DFT results

When GaAlN2 [P3m1, no. 156] is calculated with r²SCAN, the calculated band gap is 3.38 eV.
We ran LDA on Fe2CoNi [P4/mmm, no. 123] (-2.25% uniaxial strain along [100]) (remark: doubtful: it includes the strain energy of another functional's geometry) and found that its energy relative to the unstrained cell is -5.923 meV/atom.
When Al2BiSe4 [P4/nnc] (on the lattice of Ga2BiSe4) is calculated with GGA-PBEsol, the calculated band gap is 2.23 eV.
We ran SevenNet-l3i5 (machine-learned potential) on α′-Ag3In [Pm-3m, no. 221] (remark: without LO-TO splitting) and found that its highest zone-center phonon frequency is 126 cm-1.
When MnRu3B2C2 [P-6m2, no. 187] is calculated with GGA-PBE (remark: doubtful: it includes the strain energy of another functional's geometry), the formation energy is 0.23 eV/atom.
We ran GGA-PBE on In2TeS [Ima2, no. 46] and found that its volume is 30.7 Å³/atom.
When TiMoB4 [Pmmm] is calculated with MACE-MPA-0 (machine-learned potential), the bulk modulus is 292 GPa.
We ran PET-OMat-S (machine-learned potential) on NbZr2MoB8 [Pmmm, no. 47] (remark: without LO-TO splitting) and found that its highest zone-center phonon frequency is 772 cm-1.